* h-BN (P63/mmc), Be on B's site next to a vacancy of B, at the measured lattice, charge -1, spin 1/2, about C1 symmetry, nucleus: N with 1 B at 1.44 Å, 1 N at 1.59 Å and 1 Be at 1.75 Å, 2.66 Å from the atom with the most spin: PBEsol on HSE06 geometries isotropic part of the nitrogen-14 hyperfine tensor 16.8 MHz, nitrogen-14 anisotropic hyperfine parameter (A∥ − a)/2 3.10 MHz, ¹⁴N NQCC 6.49 MHz, atomic spin population (Voronoi partitioning) 0.059 electrons
* 2H-AlN, B–Zr defect pair (B$_\text{Al}$–Zr$_\text{Al}$), charge 0, spin 1/2, about C1 symmetry, nucleus: N with 3 Al at 1.86 to 1.87 Å and 1 Zr at 2.11 Å, 2.11 Å from the atom with the most spin: r²SCAN on HSE06 geometries (remark: in a test radical the isotropic part was over 25% off the all-electron value) isotropic part of the nitrogen-14 hyperfine tensor 0.34 MHz, nitrogen-14 anisotropic hyperfine parameter (A∥ − a)/2 1.60 MHz